Calculations on H2 adsorbed on Si(100)-(2×1), with one H on each dimer atom, carrying the product of Mo(CO)6 → Mo(CO)5* + CO (1.18 nm² cell) with ωB97M-V//r2SCAN+rVV10 (remark: not checked against measurements) yield a molecular adsorption energy (negative if bound) of -0.10 eV. Calculations on bis(ethylcyclopentadienyl)ruthenium adsorbed on a full inhibitor layer of 1,2,4-triazole (bound by triazole → C2H2N3* + ½ H2; 5.6 per nm²) on bare TiN(100) slab (1.78 nm² cell) with r2SCAN+rVV10 (remark: not checked against measurements) yield a molecular adsorption energy (negative if bound) of -1.00 eV. With RPBE//r2SCAN+rVV10, we obtain for aniline adsorbed on Ru(0001)-(1×1)-H with H in fcc sites (1.01 nm² cell) (remark: not checked against measurements) a molecular adsorption energy (negative if bound) of 0.38 eV. Calculations on MoCl5 adsorbed on a full inhibitor layer of acetylacetone (enol) (bound by Hacac → C5H7O2* + ½ H2; 3.3 per nm²), less one molecule per cell, on clean Mo(110) surface (1.54 nm² cell) with optB88-vdW//r2SCAN+rVV10 (remark: not checked against measurements) yield a molecular adsorption energy (negative if bound) of -3.13 eV. Calculations on tris(acetylacetonato)ruthenium adsorbed on a full inhibitor layer of bis(dimethylamino)dimethylsilane (bound by SiMe2(NMe2)2 + H* → SiC4H12N* + C2H7N; 0.7 per nm²) on methylated amorphous SiO2 with 2.8 Si-CH3/nm² and 1.4 OH/nm² (model of SiOCH) (1.45 nm² cell) with r2SCAN+rVV10 (remark: not checked against measurements; crowded by its periodic images; one patch of a glass that a learned potential made; the slab may have a lower form) yield a molecular adsorption energy (negative if bound) of -1.05 eV. Calculations on pivalic acid adsorbed on amorphous Al2O3 with 7.2×10¹⁴ OH/cm² (1.11 nm² cell) with rev-vdW-DF2//r2SCAN+rVV10 (remark: not checked against measurements; includes a surface proton's move; one patch of a glass that a learned potential made; the slab has a lower form) yield a molecular adsorption energy (negative if bound) of -1.43 eV. Calculations on MoO2Cl2 adsorbed on a full inhibitor layer of butanethiol (bound by BuSH → C4H9S* + ½ H2; 6.1 per nm²), less one molecule per cell, on clean Cu(111) surface (1.48 nm² cell) with optB88-vdW//r2SCAN+rVV10 (remark: not checked against measurements; the inhibitors move aside, over an unknown barrier) yield a molecular adsorption energy (negative if bound) of -0.95 eV. With ωB97M-V//r2SCAN+rVV10, we obtain for bis(tert-butylimido)bis(dimethylamido)molybdenum adsorbed on β-Si3N4(0001) surface with OH and NH densities of 6.0 and 6.0 nm⁻², respectively (1.50 nm² cell) (remark: not checked against measurements; the slab has a lower form) a molecular adsorption energy (negative if bound) of -1.11 eV. Calculations on trichloro(propyl)silane adsorbed on clean W(110) surface (1.13 nm² cell) with RPBE//r2SCAN+rVV10 (remark: not checked against measurements) yield a molecular adsorption energy (negative if bound) of 0.53 eV. With r2SCAN+rVV10, we obtain for MoCl5 adsorbed on a full inhibitor layer of butanal (bound by butanal → C4H7O* + H*; 3.8 per nm²), less one molecule per cell, on bare C54-TiSi2(001) (1.57 nm² cell) (remark: not checked against measurements; a better pose may have been missed; the slab has a lower form) a molecular adsorption energy (negative if bound) of -2.10 eV. Calculations on (3-aminopropyl)triethoxysilane adsorbed on amorphous HfO2 with 6.7×10¹⁴ OH/cm² (1.19 nm² cell) with rev-vdW-DF2//r2SCAN+rVV10 (remark: not checked against measurements; one patch of a glass that a learned potential made) yield a molecular adsorption energy (negative if bound) of -1.78 eV. With optB88-vdW//r2SCAN+rVV10, we obtain for SiHCl3 adsorbed on Si0.5Ge0.5(100)-(2×1) slab with one H adsorbed on each atom of the surface dimers (1.22 nm² cell) (remark: not checked against measurements; one random arrangement of the alloy) a molecular adsorption energy (negative if bound) of -0.42 eV. With optB88-vdW//r2SCAN+rVV10, we obtain for bis(ethylcyclopentadienyl)ruthenium adsorbed on a full inhibitor layer of trimethoxy(propyl)silane (bound by Si(nPr)(OMe)3 + H* → SiC5H13O2* + CH4O; 2.0 per nm²), less one molecule per cell, on amorphous TiO2 with 4.1×10¹⁴ OH/cm² (1.46 nm² cell) (remark: not checked against measurements; one patch of a glass that a learned potential made) a molecular adsorption energy (negative if bound) of -1.20 eV. With r2SCAN+rVV10, we obtain for MoO2Cl2 adsorbed on a full inhibitor layer of butylphosphonic acid (bound by BuPO3H2 + OH* → PC4H10O3* + H2O; 3.4 per nm²), less one molecule per cell, on amorphous MoO3 slab with a surface OH density of 4.1 per nm², modeling the native oxide on molybdenum (1.46 nm² cell) (remark: not checked against measurements; one patch of a glass that a learned potential made; the reference layer relaxed to a lower form) a molecular adsorption energy (negative if bound) of -0.68 eV. Calculations on butanal adsorbed on Cu2O(100) slab with 5.6 bridge-bonded OH per nm² (native Cu oxide model) (1.43 nm² cell) with rev-vdW-DF2//r2SCAN+rVV10 (remark: not checked against measurements) yield a molecular adsorption energy (negative if bound) of -0.63 eV. Calculations on tetrakis(dimethylamido)hafnium adsorbed on a full inhibitor layer of (dimethylamino)trimethylsilane (bound by SiMe3(NMe2) + H* → SiC3H9* + C2H7N; 3.9 per nm²), less one molecule per cell, on amorphous Ta2O5 with 4.7×10¹⁴ OH/cm² (1.27 nm² cell) with optB88-vdW//r2SCAN+rVV10 (remark: not checked against measurements; one patch of a glass that a learned potential made; the slab has a lower form) yield a molecular adsorption energy (negative if bound) of -0.88 eV.